Simulation summary

Crystal; Symmetry; Functional; Remark; Result
K2MnInCl6; No. 2; r2SCAN+U+rVV10; -; "mean Bader charge on potassium atoms 0.88 e; mean Bader charge on manganese atoms 1.44 e; mean Bader charge on indium atoms 1.27 e; mean Bader charge on chlorine atoms -0.74 e"
Ca8AsP5; I-4; r²SCAN; -; "real part of the relative permittivity at 633 nm 4.7; Im(ε) at 633 nm 0.33"
Cs2GaH3P4O14; No. 14; r²SCAN; -; "linear pressure coefficient of Eg 155 meV/GPa; theoretical slope of Eg versus the natural logarithm of volume -4.48 eV; theoretical volume deformation potential of the minimum direct band gap -4.48 eV; incompressibility K 28.9 GPa"
Ag3Au2Zn8; No. 166; r²SCAN; -; "colour parameter L* 87; a* -1; CIELAB b* 0.00; CIE 1976 a,b chroma 1"
Y3Ni2Ga4; No. 12; r²SCAN; -; ΔHf -0.7 eV/atom
GdNpRu2; No. 123; r²SCAN; -; "unscreened plasma frequency 4.75 eV; Fermi-surface rms average of vF 4.55 ×10⁵ m/s; figure of merit ρ0λ 11.3 ×10⁻¹⁶ Ω m²; minimum unscreened plasma frequency 4.34 eV; maximum plasma energy ħω_p 4.94 eV; ρλ product along the best axis 10.6 ×10⁻¹⁶ Ω m²"
Nb6NiRu; Pm-3; r²SCAN; -; "interband ε2 at 0.5 eV 106; interband ε2 at 0.75 eV 74; interband ε2 at 1 eV 76; interband ε2 at 1.25 eV 65; interband ε2 at 1.5 eV 51; interband ε2 at 2 eV 38"
TaS2BrCl; No. 2; r2SCAN+rVV10; -; ΔHf -1.1 eV/atom
Ti2NiPtCu2Al2; No. 115; r²SCAN; -; "electric field gradient Vzz at Ti -0.95 ×10²¹ V/m²; Ti-site field-gradient asymmetry parameter 0.65; magnitude of CQ(Ti) 5.68 MHz; max. NQR freq. (Ti) 1.16 MHz; electric field gradient Vzz at Ni 0.47 ×10²¹ V/m²; Ni-site field-gradient asymmetry parameter 0.00"
RbNa2Tl3Cl6; No. 12; r2SCAN+rVV10 shifted to the HSE06 gap; -; "photon energy at which the direct absorption coefficient reaches 1 μm⁻¹ 4.42 eV; theoretical E_onset − Eg 0.23 eV; photon energy at which the direct absorption coefficient reaches 10 μm⁻¹ 4.94 eV; α_direct at λ = 589 nm 0.00 per μm; η_max of an ideal 0.5 μm thick solar cell (direct transitions only) 0.0 %"
Ti2CuZn5; No. 139; r²SCAN; -; Fermi-level density of states 0.35 per eV per atom
Ca3AuSn3Bi2; No. 189; r2SCAN+rVV10; elastically unstable; "stiffness coefficient c11 38.9 GPa; stiffness coefficient c12 86.1 GPa; stiffness coefficient c13 24.7 GPa; stiffness coefficient c33 94.2 GPa; stiffness coefficient c44 5.8 GPa"